Fe4Co3NiB4 [Amm2]
functional: PET-OMat-S (machine-learned potential)
Hill shear modulus: 117.2 GPa
modulus of elasticity (Hill average): 301.8 GPa
VRH Poisson's ratio: 0.288
longitudinal wave speed c_L in a polycrystal: 7.080 km/s
polycrystalline transverse sound velocity: 3.862 km/s
θ_D^el: 620.1 K

NiFe6Ge6 [Immm]
functional: MACE-MPA-0 (machine-learned potential)
Hill shear modulus: 58.75 GPa
modulus of elasticity (Hill average): 152.7 GPa
VRH Poisson's ratio: 0.299
longitudinal wave speed c_L in a polycrystal: 5.091 km/s
polycrystalline transverse sound velocity: 2.724 km/s
θ_D^el: 381.5 K

uranium iron carbide (UFe4C4) [I4/m, No. 87]
functional: r2SCAN
remark: doubtful: the cell is unstable against strain in DFT
Hill shear modulus: 92.46 GPa
modulus of elasticity (Hill average): 240.8 GPa
elastic stiffness c11: 331.8 GPa
elastic stiffness c12: 146.6 GPa
elastic stiffness c13: 147.8 GPa
elastic stiffness c33: 285.3 GPa

cadmium gadolinium oxide (CdGd3O) [R-3m, No. 166]
functional: SevenNet-0 (machine-learned potential)
Hill shear modulus: 26.71 GPa
modulus of elasticity (Hill average): 70.62 GPa
elastic stiffness c11: 100.0 GPa
elastic stiffness c12: 46.89 GPa
elastic stiffness c13: 51.21 GPa
elastic stiffness c33: 95.45 GPa

sodium molybdenum thallium fluoride (NaMoTl2F6) [Fm-3m, No. 225]
functional: PBEsol
Hill shear modulus: 16.14 GPa
modulus of elasticity (Hill average): 43.60 GPa
elastic stiffness c11: 91.99 GPa
elastic stiffness c12: 26.87 GPa
elastic stiffness c44: 9.67 GPa
max. atomic spin moment m_s: 2.421 μB

zirconium palladium silicide (Zr3Pd2Si4) [C2/m, No. 12]
functional: PET-OMat-S (machine-learned potential)
Hill shear modulus: 62.54 GPa
modulus of elasticity (Hill average): 164.7 GPa
VRH Poisson's ratio: 0.317
longitudinal wave speed c_L in a polycrystal: 5.968 km/s
polycrystalline transverse sound velocity: 3.090 km/s
θ_D^el: 401.5 K

Ti4FeAu3 intermetallic [P4/mmm, No. 123]
functional: MACE-MPA-0 (machine-learned potential)
Hill shear modulus: 38.66 GPa
modulus of elasticity (Hill average): 105.8 GPa
elastic stiffness c11: 165.7 GPa
elastic stiffness c12: 102.4 GPa
elastic stiffness c13: 125.4 GPa
elastic stiffness c33: 183.0 GPa

O3SbSr [C2/m, No. 12]
functional: PBEsol
Hill shear modulus: 48.24 GPa
modulus of elasticity (Hill average): 129.5 GPa
median optical excitation energy: 5.035 eV
VRH Poisson's ratio: 0.342
longitudinal wave speed c_L in a polycrystal: 5.794 km/s

CaYLi2Ga2 intermetallic [P-3m1, No. 164]
functional: PET-OMat-S (machine-learned potential)
Hill shear modulus: 19.67 GPa
modulus of elasticity (Hill average): 49.22 GPa
elastic stiffness c11: 74.87 GPa
elastic stiffness c12: 22.58 GPa
elastic stiffness c13: 15.24 GPa
elastic stiffness c33: 49.17 GPa

indium tin phosphide (In2SnP) [P63/mmc, No. 194]
functional: MACE-MPA-0 (machine-learned potential)
Hill shear modulus: 14.89 GPa
modulus of elasticity (Hill average): 40.37 GPa
elastic stiffness c11: 65.30 GPa
elastic stiffness c12: 39.37 GPa
elastic stiffness c13: 35.63 GPa
elastic stiffness c33: 67.22 GPa

Mg2ZrAu2Ga2 intermetallic [R-3m, No. 166]
functional: PET-MAD-S 1.6 (machine-learned potential)
Hill shear modulus: 47.97 GPa
modulus of elasticity (Hill average): 123.6 GPa
elastic stiffness c11: 181.8 GPa
elastic stiffness c12: 85.97 GPa
elastic stiffness c13: 62.57 GPa
elastic stiffness c33: 118.2 GPa

rubidium lanthanum bismuth telluride (Rb2LaBiTe4) [P2/m, No. 10], at a pressure of 1 GPa
functional: PET-OMat-S (machine-learned potential)
Hill shear modulus: 15.20 GPa
modulus of elasticity (Hill average): 38.76 GPa
VRH Poisson's ratio: 0.275
longitudinal wave speed c_L in a polycrystal: 3.007 km/s
polycrystalline transverse sound velocity: 1.675 km/s
θ_D^el: 163.2 K

calcium chloride (CaCl2) [Pnma, No. 62]
functional: HSE06
Hill shear modulus: 7.43 GPa
modulus of elasticity (Hill average): 18.61 GPa
VRH Poisson's ratio: 0.253
longitudinal wave speed c_L in a polycrystal: 3.338 km/s
polycrystalline transverse sound velocity: 1.920 km/s
θ_D^el: 203.2 K

Pb2Sn2MgS5 [R3m]
functional: MACE-MPA-0 (machine-learned potential)
Hill shear modulus: 22.84 GPa
modulus of elasticity (Hill average): 60.12 GPa
elastic stiffness c11: 77.21 GPa
elastic stiffness c12: 37.11 GPa
elastic stiffness c13: 44.92 GPa
elastic stiffness c33: 85.13 GPa

MoGa6 [Fm-3m]
functional: PET-OMat-S (machine-learned potential)
remark: doubtful: the cell is unstable against strain in DFT
Hill shear modulus: 50.19 GPa
modulus of elasticity (Hill average): 125.9 GPa
elastic stiffness c11: 158.5 GPa
elastic stiffness c12: 49.05 GPa
elastic stiffness c44: 47.36 GPa
VRH Poisson's ratio: 0.255

lithium silver molybdenum oxide (LiAgMoO4) [I-4, No. 82]
functional: MACE-MPA-0 (machine-learned potential)
Hill shear modulus: 11.27 GPa
modulus of elasticity (Hill average): 30.20 GPa
elastic stiffness c11: 39.34 GPa
elastic stiffness c12: 21.49 GPa
elastic stiffness c13: 29.69 GPa
elastic stiffness c33: 53.40 GPa

Nb2Mo5 intermetallic [R-3m, No. 166]
functional: PET-OMat-S (machine-learned potential)
Hill shear modulus: 89.83 GPa
modulus of elasticity (Hill average): 238.3 GPa
VRH Poisson's ratio: 0.326
longitudinal wave speed c_L in a polycrystal: 6.025 km/s
polycrystalline transverse sound velocity: 3.058 km/s
θ_D^el: 401.4 K

CuAg2N [C2/m]
functional: MACE-MPA-0 (machine-learned potential)
Hill shear modulus: 18.59 GPa
modulus of elasticity (Hill average): 52.32 GPa
VRH Poisson's ratio: 0.407
longitudinal wave speed c_L in a polycrystal: 3.720 km/s
polycrystalline transverse sound velocity: 1.471 km/s
θ_D^el: 205.1 K

silver gallium selenide (AgGaSe2) [P-4m2, No. 115]
functional: PET-OMat-S (machine-learned potential)
Hill shear modulus: 17.97 GPa
modulus of elasticity (Hill average): 48.13 GPa
elastic stiffness c11: 76.94 GPa
elastic stiffness c12: 26.36 GPa
elastic stiffness c13: 42.45 GPa
elastic stiffness c33: 73.94 GPa

STe2Zn3 [Imm2, No. 44]
functional: PET-OMat-S (machine-learned potential)
Hill shear modulus: 24.74 GPa
modulus of elasticity (Hill average): 63.31 GPa
VRH Poisson's ratio: 0.280
longitudinal wave speed c_L in a polycrystal: 3.976 km/s
polycrystalline transverse sound velocity: 2.198 km/s
θ_D^el: 245.7 K

rubidium magnesium copper telluride (RbMgCuTe2) [I-4m2, No. 119]
functional: PET-MAD-S 1.6 (machine-learned potential)
Hill shear modulus: 12.97 GPa
modulus of elasticity (Hill average): 33.12 GPa
elastic stiffness c11: 57.25 GPa
elastic stiffness c12: 8.73 GPa
elastic stiffness c13: 12.99 GPa
elastic stiffness c33: 40.62 GPa

strontium tin antimonide (Sr2SnSb2) [Cmc21, No. 36]
functional: r2SCAN
Hill shear modulus: 14.60 GPa
modulus of elasticity (Hill average): 38.28 GPa
VRH Poisson's ratio: 0.311
longitudinal wave speed c_L in a polycrystal: 3.228 km/s
polycrystalline transverse sound velocity: 1.690 km/s

CPbSi8 [R3m, No. 160]
functional: r2SCAN
Hill shear modulus: 43.20 GPa
modulus of elasticity (Hill average): 111.1 GPa
elastic stiffness c11: 130.6 GPa
elastic stiffness c12: 58.78 GPa
elastic stiffness c13: 52.77 GPa
elastic stiffness c33: 196.2 GPa

CrMnCo4Al2 intermetallic [P4/mmm, No. 123]
functional: PBEsol
Hill shear modulus: 101.5 GPa
modulus of elasticity (Hill average): 263.6 GPa
elastic stiffness c11: 393.7 GPa
elastic stiffness c12: 81.13 GPa
elastic stiffness c13: 180.6 GPa
elastic stiffness c33: 289.4 GPa

Fe2Sb3 [R-3c]
functional: PBEsol
Hill shear modulus: 44.94 GPa
modulus of elasticity (Hill average): 119.6 GPa
elastic stiffness c11: 152.5 GPa
elastic stiffness c12: 109.4 GPa
elastic stiffness c13: 93.55 GPa
elastic stiffness c33: 164.5 GPa

titanium platinum silicide (TiPt2Si6) [P-3m1, No. 164]
functional: PET-OMat-S (machine-learned potential)
Hill shear modulus: 38.53 GPa
modulus of elasticity (Hill average): 104.7 GPa
elastic stiffness c11: 165.6 GPa
elastic stiffness c12: 99.14 GPa
elastic stiffness c13: 88.35 GPa
elastic stiffness c33: 242.7 GPa

TiNiCo2 [P4/mmm], on the lattice of TiRhCo2
functional: SevenNet-l3i5 (machine-learned potential)
Hill shear modulus: 45.16 GPa
modulus of elasticity (Hill average): 121.4 GPa
elastic stiffness c11: 168.4 GPa
elastic stiffness c12: 114.4 GPa
elastic stiffness c13: 104.3 GPa
elastic stiffness c33: 184.2 GPa

tungsten molybdenum nitride (W3MoN4) [Fmm2, No. 42]
functional: PET-OMAD-S (machine-learned potential)
Hill shear modulus: 114.7 GPa
modulus of elasticity (Hill average): 310.3 GPa
highest zone-center phonon frequency of the computed cell: 530.0 cm^-1
configurational energy (Imm2 ordering taken as zero): 1.225 meV/atom
VRH Poisson's ratio: 0.352
longitudinal wave speed c_L in a polycrystal: 5.887 km/s

CoRh6Ni intermetallic [I4/mmm, No. 139]
functional: PET-OMat-S (machine-learned potential)
Hill shear modulus: 119.7 GPa
modulus of elasticity (Hill average): 302.9 GPa
highest zone-center phonon frequency of the computed cell: 238.1 cm^-1
VRH Poisson's ratio: 0.266
longitudinal wave speed c_L in a polycrystal: 5.732 km/s
polycrystalline transverse sound velocity: 3.238 km/s

rocksalt InN, at a pressure of 1 GPa
functional: r2SCAN
Hill shear modulus: 111.3 GPa
modulus of elasticity (Hill average): 279.4 GPa
elastic stiffness c11: 301.9 GPa
elastic stiffness c12: 135.1 GPa
elastic stiffness c44: 134.9 GPa

copper molybdenum oxide (CuMoO4) [C2/c, No. 15]
functional: PET-OMat-S (machine-learned potential)
Hill shear modulus: 37.28 GPa
modulus of elasticity (Hill average): 94.40 GPa
VRH Poisson's ratio: 0.266
longitudinal wave speed c_L in a polycrystal: 4.818 km/s
polycrystalline transverse sound velocity: 2.720 km/s
θ_D^el: 390.5 K

sodium aluminum tungsten oxide (NaAlW2O8) [P-3m1, No. 164]
functional: PBEsol
Hill shear modulus: 27.34 GPa
modulus of elasticity (Hill average): 70.37 GPa
elastic stiffness c11: 148.1 GPa
elastic stiffness c12: 72.30 GPa
elastic stiffness c13: 24.36 GPa